Calculated properties

Task: estimate the r2SCAN result for CoNiSi4 (P4/mmm) (-2.25% uniaxial strain along [100]).
Answer: calculated bandgap energy 0.0 eV

Q: What does PBEsol give for orthorhombic Sn2GeSiO8 (Pmmm)?
A: The atomic volume is 10 Å^3/atom.

Q: What does LDA give for orthorhombic LuHf2NbO8 (Cmm2)?
A: The atomic volume is 12 Å^3/atom.

Task: estimate the PBE+D3(BJ) result for hexagonal La5AgPb3 (P63/mcm) (+0.8% biaxial strain in the (10-10) plane).
Answer: electronic density of states near the Fermi level (within about 0.4 eV) 0.958 states/eV per atom

Q: What does PET-OMat-S (machine-learned potential) give for Au4In (P-6m2) (remark: doubtful: it relaxed to a cell whose proportions differ from the given one's by over 8%)?
A: The E_form is 0.0 eV per atom.

Task: estimate the SevenNet-0 (machine-learned potential) result for tetragonal SrAl2ZrO6 (P4/mmm).
Answer: atomic volume 10 Å^3/atom

Task: estimate the LDA result for tetragonal Co2SSe (P4mm) (remark: doubtful).
Answer: net magnetization 0.0 μB/atom

Task: estimate the PBEsol result for monoclinic CsCuH2O2 (C2) (remark: doubtful).
Answer: hole conductivity effective mass (directional harmonic mean) 6.079 mₑ